DFT results

According to HSE06 hybrid DFT, ScZrBi in I4/mmm has an average DOS within approximately ±0.4 eV of the Fermi level of 0.760 states/eV per atom.
According to DFT (PBEsol), a Ga(Si) center in ThCr2Si2-type GdIr2Si2 (1 in 10) (remark: not the ground state) has an average DOS within approximately ±0.4 eV of the Fermi level of 0.385 states/eV per atom, an electron spin polarization in an energy window around EF of -11.96 %, a total spin moment per cell of 35.03 μB and a maximum local spin moment of 6.971 μB.
According to TM, TaNbSi2P2 in #99 has an average DOS within approximately ±0.4 eV of the Fermi level of 0.236 states/eV per atom.
At the DFT (PBEsol) level, Mg substituting for Pd (next to 7 Pd and 5 Ti) in Ti2Pd3 in C2/m (1 in 18) shows an average DOS within approximately ±0.4 eV of the Fermi level of 0.976 states/eV per atom.
According to r2SCAN meta-GGA, an Ir(Nb) center (6-fold site) in Nb3Si2 in #127 (1 in 18) has an average DOS within approximately ±0.4 eV of the Fermi level of 0.512 states/eV per atom.
At the optB88-vdW level, a Mg(In) center in rocksalt InP in #225 (1 in 16) shows an average DOS within approximately ±0.4 eV of the Fermi level of 0.523 states/eV per atom.
According to DFT (PBEsol), a Ru(Ir) center in IrCoNi2Al4 in #166 (1 in 4) has an average DOS within approximately ±0.4 eV of the Fermi level of 0.534 states/eV per atom, an electron spin polarization in an energy window around EF of -4.67 %, a total spin moment per cell of 2.645 μB and a maximum local spin moment of 0.504 μB.
According to HSE06 hybrid DFT, a Se(Te) center (site 3 of 3) in Y8Sb3Te4 in #12 (1 in 8) has an average DOS within approximately ±0.4 eV of the Fermi level of 0.389 states/eV per atom.
At the HSE06 hybrid DFT level, a Rh(Ti)⁰ center in TiRhP in #157 (27-atom cell) shows an average DOS within approximately ±0.4 eV of the Fermi level of 0.410 states/eV per atom.
At the TM level, Mo7CrN8 in P3m1 shows an average DOS within approximately ±0.4 eV of the Fermi level of 0.410 states/eV per atom.
At the DFT-LDA level, CaIn6Ga in P4/mmm shows an average DOS within approximately ±0.4 eV of the Fermi level of 0.450 states/eV per atom.
At the BEEF-vdW level, a Hg(Al) center in Ti2Co4GaAl in #123 (1 in 4) shows an average DOS within approximately ±0.4 eV of the Fermi level of 0.547 states/eV per atom, an electron spin polarization in an energy window around EF of 49.22 %, a total spin moment per cell of 7.041 μB and a maximum local spin moment of 0.583 μB.